We ran r2SCAN on the recoil ejection of H from the surface of GaN(0001), with H on three in four of the top Ga atoms (PKA: outermost H with 1 H–Ga bond to the surface, direction: outward normal, cell: 1.05 nm², temperature: 0 K) and found that its hydrogen–gallium bond length to the surface before the kick is 1.55 Å, its atoms-in-molecules (AIM) charge on the kicked H before the impulse is -0.36 e and its average net atomic charge (Bader) per Ga atom bonded to it before the recoil is applied is 1.43 e.